According to PBE0, Sc4N2Se3 (space group C2/m) has a calculated bandgap energy of 2.96 eV.

According to r²SCAN, NiCo2HfO6 (space group R3) (+0.8% biaxial strain in the (0001) plane) (remark: doubtful: the run may have ended in a false, metastable or unconverged electronic or spin state) has a calculated bandgap energy of 0.00 eV.